DFT results

| Crystal | Symmetry | System | Method | a-axis length [angstrom] | b [angstrom] | Cell length c [angstrom] | Theoretical density [g/cm^3] | Mean NN distance [angstrom] | Shortest Se–neighbor distance in the first coordination shell [angstrom] |
|---|---|---|---|---|---|---|---|---|---|
| ZrPtSe4 | P2/m | under 3 GPa pressure | PBE+D3(BJ) | 5.692 | 3.725 | 5.897 | 8.012 | 2.575 | 2.537 |